NbTaLiNaO6 (R3), Ni at the Li position, 1 out of 4
functional: DFT-PBEsol
net spin moment of the cell: 1.001 μB
largest spin moment on one atom: 1.060 μB

Cd3S2Se (I-4m2), P at the Se position, 1 out of 5
functional: DFT-r2SCAN
lattice constant a: 4.182 Å
lattice constant c: 18.05 Å
mean distance from the doped site to its 4 nearest neighbours: 2.516 Å
change in volume per atom: -0.742 %

Sc2InAlO6 (R3), Ce substituting for Sc (site 1 of 2), 1 in 8
functional: HSEsol
computed widest gap near the Fermi level: 3.347 eV
computed gap between filled and empty levels: 1.739 eV
net spin moment of the cell: 0.999 μB
largest spin moment on one atom: 0.956 μB

WMo2Si6 (tungsten molybdenum silicide) (C222), (0 0 1) surface, 13.1 Å thick layer
functional: DFT-PBE
work function: 4.16 eV